According to diffusion Monte Carlo on cohesion (with LDA's fixed nodes, against r2SCAN), Y4C2SBrCl (space group P63mc, no. 186) has a DMC correction to the cohesive energy of 0.21 eV per atom.
According to diffusion Monte Carlo on cohesion (with LDA's fixed nodes, against r2SCAN), wurtsalt ZrZnN2 has a DMC correction to the cohesive energy of -0.13 eV per atom.